Task: estimate the rev-vdW-DF2 result for hexagonal WSeTe [P-6m2, no. 187].
Answer: density 9.428 g/cm³, mean distance to the nearest neighbour 2.644 Å, lattice constant a 3.415 Å, lattice constant c 13.62 Å and mean distance from the W site to its 6 nearest neighbours 2.644 Å

Q: What does PBE give for tetragonal TaAl [P4/mmm, no. 123]?
A: The lowest optical phonon at the zone centre (negative if imaginary) is 208.2 cm⁻¹.